DFT results

AgInPCl [P-6m2, no. 187] by GGA-PBE -> ΔHf 0.0 eV atom⁻¹
BiSbSeTe2 [P2/m, no. 10] by PBE+D3(BJ) -> ΔHf -0.2 eV atom⁻¹